Simulation summary

Q: What does DFT-r2SCAN give for Sr$_{2}$IrPdIn$_{4}$ in Amm2, #38?
A: The mean atomic volume is 24.5 Å³ per atom.

Task: estimate the DFT-r2SCAN result for BaNiPaS3 in Cmcm.
Answer: electron effective mass along a 0.91 m₀, electron effective mass along c 2.2 m₀ and electron effective mass m$_{e}$* along the b direction 2.6 m₀

Q: What does r2SCAN+rVV10 give for Ca$_{4}$BiSbI$_{2}$ in P2/m, #10?
A: The theoretical bandgap energy is 1.29 eV.

Task: estimate the r2SCAN+U result for CaFeF5 in C2/c.
Answer: pressure coefficient of the band gap dE_g/dP -5.3 meV/GPa, theoretical band-gap deformation potential dE_g/d ln V 0.41 eV, theoretical derivative of the smallest direct gap with respect to ln V 0.42 eV, d ln μ/d ln V of the magnetic moment μ 0.02 and bulk modulus 78.2 GPa

Q: What does DFT-r2SCAN give for Rh3AuAl4 in P4/mmm?
A: The NN Rh–Al separation is 2.57 Å and the NN Au–Al separation is 2.77 Å.

Q: What does r2SCAN+rVV10 shifted to the HSE06 gap give for C$_{30}$H$_{14}$CuF$_{8}$O$_{4}$ in P$\bar{1}$, #2?
A: The threshold energy for direct absorption of 1 per micrometer is 4.08 eV, the theoretical E$_{onset}$ − E$_{g}$ is 0.34 eV, the threshold energy for direct absorption of 10 per micrometer is 4.58 eV, the absorption coefficient at 589 nm from direct transitions is 0.00 per μm and the maximum theoretical PV efficiency for a 0.5-micrometer-thick absorber (direct absorption only) is 0.0 %.

Q: What does r2SCAN+U shifted to the HSE06 gap give for BiVO$_{3}$ in P2$_{1}$/c, #14?
A: The theoretical E$_{onset}$ − E$_{g}$ is 0.27 eV, the threshold energy for direct absorption of 10 per micrometer is 2.94 eV, the absorption coefficient at 589 nm from direct transitions is 0.00 per μm and the maximum theoretical PV efficiency for a 0.5-micrometer-thick absorber (direct absorption only) is 6.8 %.

Q: What does r2SCAN shifted to the HSE06 gap give for BaRh2(SeO3)4 in P2/c?
A: The refractive index at 16° from [001] at a wavelength of 589 nm is 2.09, the refractive index at 589 nm for light polarized at 57° to a is 2.14 and the refractive index for 589 nm light polarised parallel to the b-axis is 2.19.

Task: estimate the r2SCAN shifted to the HSE06 gap result for GaNpO4(OH)2 in P-1.
Answer: threshold energy for direct absorption of 1 per micrometer 3.30 eV, theoretical E$_{onset}$ − E$_{g}$ 0.34 eV, threshold energy for direct absorption of 10 per micrometer 4.08 eV, absorption coefficient at 589 nm from direct transitions 0.00 per μm and maximum theoretical PV efficiency for a 0.5-micrometer-thick absorber (direct absorption only) 2.3 %

Task: estimate the r2SCAN+U+rVV10 result for CrAgTlCl₆ in C2, monoclinic.
Answer: average electron effective mass 11.00 m₀

Q: What does r2SCAN+rVV10 give for CrPSe$_{3}$ in P$\bar{1}$, #2?
A: The in-plane hole effective mass m*$_{h}$,∥ is 1.6 m₀, the m$_{dh}$* is 2.4 m₀, the effective density of states in the valence band at 300 K is 9.2e+19 cm⁻³, the separation of the two highest valence bands in the VBM spin channel is 0.17 eV and the absolute energy difference between the majority- and minority-spin VBMs is 0.27 eV.

Q: What does DFT-HSE06 give for C4H10O6Zn in C2/c?
A: The theoretical bandgap energy is 6.97 eV.

Q: What does r2SCAN+rVV10 shifted to the HSE06 gap give for CaAl$_{2}$Se$_{4}$ in Cccm, #66?
A: The refractive index n (λ → ∞) is 2.34, the optical dielectric constant is 5.49, the RI at 589 nm is 2.45, the optical anisotropy Δn in the long-wavelength limit is 0.104, the Δn(589 nm) is 0.118 and the Abbe value is 18.

Task: estimate the DFT-r2SCAN result for Mg$_{3}$CoAl$_{3}$Ge$_{2}$ in P$\bar{6}$2m, #189.
Answer: Co 3d PDOS per atom integrated over occupied states 8.2, cobalt 3d band centre (filled states only, Fermi level at zero) -1.47 eV, Al 3p PDOS per atom integrated over occupied states 2.4, aluminum 3p band centre (filled states only, Fermi level at zero) -3.76 eV, Ge 4s PDOS per atom integrated over occupied states 1.5 and germanium 4s band centre (filled states only, Fermi level at zero) -8.56 eV

Task: estimate the DFT-r2SCAN result for RbNaTl4 in P6/mmm.
Answer: enthalpy of formation -0.14 eV/atom

Task: estimate the r2SCAN+rVV10 result for AsPS$_{4}$ in P$\bar{1}$, #2.
Answer: Bader partial charge averaged over As sites 0.96 e, Bader partial charge averaged over P sites 1.63 e and Bader partial charge averaged over S sites -0.65 e

Q: What does DFT-HSE06 give for BaTcO$_{4}$ in I4$_{1}$/a, #88?
A: The theoretical bandgap energy is 1.63 eV.

Q: What does DFT-HSE06 give for SiO2 in P212121?
A: The theoretical bandgap energy is 7.50 eV.
When SiO2 (phase not stated) is measured, the band gap is 9.0 eV (indirect).

Q: What does DFT-r2SCAN give for Mg$_{2}$Pd$_{4}$Cu$_{2}$B in I4/mmm, #139?
A: The mean atomic volume is 13.8 Å³ per atom.

Task: estimate the r2SCAN+U result for pyrochlore Gd$_{2}$Mn$_{2}$O$_{7}$.
Answer: enthalpy of formation -2.83 eV/atom

Task: estimate the DFT-r2SCAN result for In$_{8}$Ga in I4/mmm, #139.
Answer: intraband plasma frequency 9.26 eV, root mean square (RMS) electron velocity on the Fermi surface 14.1 ×10⁵ m/s, product of resistivity and mean free path 8.70 ×10⁻¹⁶ Ω m², smallest intraband plasma frequency 9.10 eV, largest principal value of ω$_{p}$ 9.58 eV and ρ × λ (best axis) 8.11 ×10⁻¹⁶ Ω m²

Task: estimate the DFT-r2SCAN result for NiIr$_{3}$ in R$\bar{3}$m, #166.
Answer: ε$_{2}$ at 3 eV excluding the intraband (Drude) term 18 and ε$_{2}$ at 5 eV excluding the intraband (Drude) term 6.8

Q: What does r2SCAN+rVV10 give for CsYCdCl6 in P312?
A: The effective hole mass parallel to the ab plane is 10 m₀ and the hole effective mass along c is 14 m₀.

Q: What does DFT-r2SCAN give for LaRuSn$_{2}$ in P2$_{1}$/m, #11?
A: The modulus of the ruthenium nuclear quadrupole coupling e²Qq/h is 62.1 MHz and the highest-frequency Ru NQR line is 18.0 MHz.

Task: estimate the DFT-r2SCAN result for La$_{2}$Al$_{2}$GeS$_{8}$ in Cmc2$_{1}$, #36.
Answer: single-crystal elastic constant C44 18.6 GPa, single-crystal elastic constant C55 23.3 GPa and single-crystal elastic constant C66 34.6 GPa

Task: estimate the DFT-r2SCAN result for La$_{2}$PtAu$_{3}$Ga$_{4}$ in P$\bar{4}$m2, #115.
Answer: enthalpy of formation -0.82 eV/atom

Task: estimate the r2SCAN+U+rVV10 result for Rb2LiCrI6 in C2/m.
Answer: unsigned on-site spin magnetic moment (Cr, w/ SOC) 3.22 μB

Q: What does DFT-r2SCAN give for CuZrNS in R$\bar{3}$m, #166?
A: The compression modulus is 147 GPa.

Task: estimate the DFT-r2SCAN result for LaMg$_{5}$Ge$_{2}$ in Immm, #71.
Answer: Ge 4p PDOS per atom integrated over occupied states 4.0 and germanium 4p band centre (filled states only, Fermi level at zero) -2.85 eV

Q: What does DFT-r2SCAN give for Cu$_{2}$RhO$_{2}$(SeO$_{4}$) in C2/c, #15?
A: The single-crystal elastic constant C11 is 179 GPa, the single-crystal elastic constant C12 is 103 GPa, the single-crystal elastic constant C13 is 108 GPa, the single-crystal elastic constant C22 is 223 GPa, the single-crystal elastic constant C23 is 106 GPa and the single-crystal elastic constant C33 is 273 GPa.

Task: estimate the DFT-r2SCAN result for Ta6W in C2/m.
Answer: W-site V$_{zz}$ 2.97 ×10²¹ V/m² and quadrupole asymmetry parameter for tungsten 0.85

Task: estimate the DFT-r2SCAN result for Y$_{2}$FeCo$_{3}$Si$_{4}$ in P$\bar{4}$m2, #115.
Answer: Bader partial charge averaged over Y sites 1.73 e, Bader partial charge averaged over Fe sites -0.56 e, Bader partial charge averaged over Co sites -0.67 e and Bader partial charge averaged over Si sites -0.22 e